Formula; Symmetry; Case; Functional; Remark; Result
AuCu2In2; P3m1; in the Ni2AuIn2 lattice; DFT-PBEsol; -; resistivity times mean free path, ρλ (along c) 14.83 10⁻¹⁶ Ω m²
Au4SbSn; P4mm; -; DFT-r2SCAN; doubtful: it relaxed to a cell whose proportions differ from the given one's by over 8%; resistivity times mean free path, ρλ (along c) 14.40 10⁻¹⁶ Ω m²
As2LaRhRu; I-4m2; in the CaRuRhAs2 lattice; DFT-PBEsol; -; resistivity times mean free path, ρλ (along c) 11.27 10⁻¹⁶ Ω m²
Sc3AgIn2; P4/mmm; -; DFT-r2SCAN; -; resistivity times mean free path, ρλ (along c) 17.63 10⁻¹⁶ Ω m²
BaLaAg2Zn2; P-3m1; -; DFT-r2SCAN; -; resistivity times mean free path, ρλ (along c) 41.95 10⁻¹⁶ Ω m²
BaGaRh2; R-3m; -; DFT-r2SCAN; -; resistivity times mean free path, ρλ (along c) 74.10 10⁻¹⁶ Ω m²
GaIrMgSr; R3m; in the SrMgNiGa lattice; DFT-PBEsol; -; resistivity times mean free path, ρλ (along c) 60.47 10⁻¹⁶ Ω m²
BaCaRh2Ge2; P4mm; -; DFT-r2SCAN; -; resistivity times mean free path, ρλ (along c) 20.84 10⁻¹⁶ Ω m²
Cu2Ga2MgZn; P-3m1; in the MgIr2ZnGa2 lattice; DFT-PBEsol; -; resistivity times mean free path, ρλ (along c) 8.626 10⁻¹⁶ Ω m²
SrLuZn2Ga2; P-3m1; -; DFT-r2SCAN; -; resistivity times mean free path, ρλ (along c) 25.90 10⁻¹⁶ Ω m²
Ag3Mg2Nb; P4/mmm; -; DFT-PBEsol; -; resistivity times mean free path, ρλ (along c) 18.20 10⁻¹⁶ Ω m²
ScNiGa; P63/mmc; -; DFT-r2SCAN; -; resistivity times mean free path, ρλ (along c) 7.992 10⁻¹⁶ Ω m²
Zn3Al2; I4/mmm; -; DFT-PBEsol; -; resistivity times mean free path, ρλ (along c) 6.942 10⁻¹⁶ Ω m²
BaRhGe3; I4mm; -; DFT-r2SCAN; -; resistivity times mean free path, ρλ (along c) 16.80 10⁻¹⁶ Ω m²
Ta4CuGa; I422; -; DFT-r2SCAN; -; resistivity times mean free path, ρλ (along c) 12.88 10⁻¹⁶ Ω m²
Al3Ru2; I4/mmm; -; DFT-r2SCAN; -; resistivity times mean free path, ρλ (along c) 31.21 10⁻¹⁶ Ω m²
CdPt; P4/nmm; -; DFT-r2SCAN; -; resistivity times mean free path, ρλ (along c) 15.20 10⁻¹⁶ Ω m²
Ga2IrLuRu; I-4m2; -; DFT-r2SCAN; -; resistivity times mean free path, ρλ (along c) 55.69 10⁻¹⁶ Ω m²
GeNi4Si; P4mm; -; DFT-r2SCAN; -; resistivity times mean free path, ρλ (along c) 33.13 10⁻¹⁶ Ω m²
Ag2SnZn; I-4m2; -; DFT-PBEsol; doubtful; resistivity times mean free path, ρλ (along c) 9.648 10⁻¹⁶ Ω m²
rock-salt CTi; Fm-3m; -0.75% [001] uniaxial strain; DFT-r2SCAN; -; "resistivity times mean free path, ρλ (along c) 23.56 10⁻¹⁶ Ω m²; energy relative to the unstrained cell 0.820 meV/atom; uniaxial stress, positive in tension -3.614 GPa"
CuHfSn; P63mc; -; DFT-r2SCAN; -; resistivity times mean free path, ρλ (along c) 12.22 10⁻¹⁶ Ω m²
CdIn2SnSr; I4mm; -; DFT-r2SCAN; -; resistivity times mean free path, ρλ (along c) 55.93 10⁻¹⁶ Ω m²
Sc4HfRu; P4/mmm; -; DFT-r2SCAN; -; resistivity times mean free path, ρλ (along c) 38.57 10⁻¹⁶ Ω m²
BaSrZn; P4/mmm; in the BaCaZn lattice; DFT-PBEsol; -; resistivity times mean free path, ρλ (along c) 27.71 10⁻¹⁶ Ω m²
AlW2; P63/mmc; -; DFT-PBEsol; -; resistivity times mean free path, ρλ (along c) 9.554 10⁻¹⁶ Ω m²
GeMgNi; P4/nmm; in the NiAlGe lattice; DFT-r2SCAN; -; resistivity times mean free path, ρλ (along c) 13.71 10⁻¹⁶ Ω m²
NNiSr2Zn; P4/mmm; -; DFT-r2SCAN; -; resistivity times mean free path, ρλ (along c) 6.169 10⁻¹⁶ Ω m²
MgZn4; I4/m; in the MgAl4 lattice; DFT-r2SCAN; -; resistivity times mean free path, ρλ (along c) 7.120 10⁻¹⁶ Ω m²
Ga3SbTe2; P-3m1; -; DFT-PBEsol; -; resistivity times mean free path, ρλ (along c) 13.15 10⁻¹⁶ Ω m²
LaPd2Ga3; P6/mmm; on the lattice of LaCu2Ga3; DFT-PBEsol; -; resistivity times mean free path, ρλ (along c) 13.21 10⁻¹⁶ Ω m²
AgCuPt; I4mm; -; AM05; -; resistivity times mean free path, ρλ (along c) 11.79 10⁻¹⁶ Ω m²